When the W–C complex (W_Hf–C_O) in monoclinic HfO2 [No. 14] (charge -1, spin 1/2, on the O site with 4 Hf at a mean 2.20 Å, about C1 symmetry, nucleus: O with 3 Hf at 2.06 to 2.10 Å and 1 W at 2.71 Å, 2.71 Å from the atom with the most spin) is calculated with hybrid DFT (HSE06), the ¹⁷O isotropic hyperfine coupling constant is -19.6 MHz, the ¹⁷O anisotropic HFCC A_aniso (A∥ = A_iso + 2A_aniso) is -3.80 MHz, the electric quadrupole interaction constant eQV_zz/h of O-17 is 1.64 MHz, the η is 0.42, the net spin within the atom's Voronoi cell is 0.030 electrons and the s-projected spin magnetization within the atom's PAW sphere is 0.002 electrons.

We ran r²SCAN on HSE06 geometries on the N–Mg complex (N_O–Mg_Zr) in monoclinic ZrO2 (charge 0, spin 1/2, on the O site with 3 Zr at a mean 2.09 Å, about C1 symmetry, nucleus: O with 3 Zr at 2.03 to 2.14 Å, 2.67 Å from the atom with the most spin) (remark: in a test radical the isotropic part was over 25% off the all-electron value) and found that its ¹⁷O isotropic hyperfine coupling constant is -14.3 MHz and its ¹⁷O anisotropic HFCC A_aniso (A∥ = A_iso + 2A_aniso) is -6.34 MHz.

When the Ta–Al complex (Ta_Hf–Al_Hf) in HfZrO4 [No. 7] (polar orthorhombic phase, Hf and Zr in alternate (001) planes, charge -1, spin 1/2, about C1 symmetry, nucleus: O with 1 Ta at 2.04 Å, 1 Zr at 2.12 Å and 1 Hf at 2.16 Å, 2.04 Å from the atom with the most spin) is calculated with hybrid DFT (HSE06), the ¹⁷O isotropic hyperfine coupling constant is 4.14 MHz, the ¹⁷O anisotropic HFCC A_aniso (A∥ = A_iso + 2A_aniso) is -3.68 MHz, the electric quadrupole interaction constant eQV_zz/h of O-17 is 2.57 MHz, the η is 0.10, the net spin within the atom's Voronoi cell is 0.042 electrons and the s-projected spin magnetization within the atom's PAW sphere is -0.001 electrons.

When a Rh substitutional on Al (Rh_Al) in alpha-Al2O3 [No. 167] (charge -1, spin 1/2, about C1 symmetry, nucleus: O with 3 Al at 1.82 to 1.98 Å and 1 Rh at 2.07 Å, 2.07 Å from the atom with the most spin) is calculated with r²SCAN on HSE06 geometries (remark: in a test radical the isotropic part was over 25% off the all-electron value), the ¹⁷O isotropic hyperfine coupling constant is -14.3 MHz and the ¹⁷O anisotropic HFCC A_aniso (A∥ = A_iso + 2A_aniso) is -2.27 MHz.